DFT results

vdW-DF2 predicts that the neutral copper interstitial (Cu_i) in monoclinic SnGe4O9 (space group C2) (supercell size: 28 atoms) (remark: doubtful: the moment doesn't fit the electron count, so bands are partly filled on this k-mesh) has a net spin magnetization integrated over the cell of 0.882 μ_B and a maximum local spin moment of 0.208 μ_B.
LDA predicts that neutral bromine on the iridium site (BrIr) in monoclinic K2IrBr6 (space group C2/m) (supercell size: 36 atoms) (remark: doubtful) has a net spin magnetization integrated over the cell of 0.000 μ_B.
LAK gives a neutral Na-on-Ba antisite in NaBa3SbO6 (space group R-3c) (44-atom cell) a net spin magnetization integrated over the cell of 1 μ_B and a maximum local spin moment of 0.061 μ_B.
r2SCAN-L gives Bi substituting for Si in orthorhombic Ba2SiO4 (space group Pnma) (1 in 4) a net spin magnetization integrated over the cell of 1 μ_B and a maximum local spin moment of 0.277 μ_B.
LDA predicts that a neutral vacancy on the aluminum sublattice (VAl) (site 1 of 3) in trigonal ordered In0.25Al0.75P0.25As0.75 (space group P3m1) (supercell size: 32 atoms) (remark: doubtful: the moment doesn't fit the electron count, so bands are partly filled on this k-mesh) has a net spin magnetization integrated over the cell of 1.153 μ_B and a maximum local spin moment of 0.155 μ_B.
HSE06 gives tellurium incorporated on the bromine sublattice (TeBr) (6-fold site) in tetragonal ordered Rb0.5Li0.5Br (space group P4/nmm) (1 out of 16) a net spin magnetization integrated over the cell of 1 μ_B and a maximum local spin moment of 0.524 μ_B.
PBEsol gives a neutral oxygen interstitial (O_i) in monoclinic HCrO2 (space group Cc) (supercell size: 32 atoms) (remark: doubtful: it relaxed to a cell whose proportions differ from the given one's by over 8%) a net spin magnetization integrated over the cell of 0.000 μ_B and a maximum local spin moment of 2.425 μ_B.
TASK gives cobalt incorporated on the gallium sublattice (CoGa) in hexagonal GaTe (1 out of 16) a net spin magnetization integrated over the cell of 2.027 μ_B and a maximum local spin moment of 2.087 μ_B.
RS-DDH gives a neutral Ag vacancy in MgAgCl3 (space group R-3) (40-atom cell) a net spin magnetization integrated over the cell of 1 μ_B.
r2SCAN predicts that magnesium incorporated on the aluminum sublattice (MgAl) (6-fold site) in theta-Al2O3 (1 out of 12) has a net spin magnetization integrated over the cell of 1 μ_B and a maximum local spin moment of 0.122 μ_B.
PBEsol predicts that Rh substituting for W in CaWO4 (space group I41/a) (12.5% Rh) has a net spin magnetization integrated over the cell of 1 μ_B and a maximum local spin moment of 0.352 μ_B.
r2SCAN predicts that Sr substituting for K in K2H2FeOF5 (space group C2/c) (1 in 8) has a net spin magnetization integrated over the cell of 19 μ_B and a maximum local spin moment of 4.058 μ_B.
PBEsol predicts that nickel incorporated on the lithium sublattice (NiLi) (site 1 of 3) in β-Li3TaO4 (space group C2/c) (1 out of 12) has a net spin magnetization integrated over the cell of 1 μ_B and a maximum local spin moment of 0.897 μ_B.
PBEsol predicts that a neutral vacancy on the silicon sublattice (VSi) (site 1 of 3) in monoclinic ordered Ge1.5Si1.5N4 (space group Cc) (supercell size: 28 atoms) has a net spin magnetization integrated over the cell of 4 μ_B and a maximum local spin moment of 0.634 μ_B.
r2SCAN+rVV10 gives a neutral vacancy on the titanium sublattice (VTi) in cubic Zn2TiO4 (space group Fd-3m) (supercell size: 28 atoms) a net spin magnetization integrated over the cell of 4 μ_B and a maximum local spin moment of 0.695 μ_B.
r2SCAN predicts that a neutral vacancy on the cesium sublattice (VCs) (8-fold site) in triclinic Cs3CuF6 (space group P-1) (supercell size: 30 atoms) has a net spin magnetization integrated over the cell of 5 μ_B and a maximum local spin moment of 1.113 μ_B.